Calculated properties

Within DFT (PBE), the (10-11) face of hcp Cd (t_film = 9.5 Å) (remark: doubtful: the cells may differ in a second way, such as a distortion that only some of them made, so their differences needn't come from the stated change) is found to have a distance between the film's outermost nuclei of 8.357 Å.
Experimentally, SnS2 (CdI2 type (C6), P-3m1) has a smallest direct gap of 2.88 eV (direct transition, optical absorption). SnS2 (Fd-3m, cubic) was studied in HSE06@PBE, where its computed smallest direct gap equals 2.104 eV.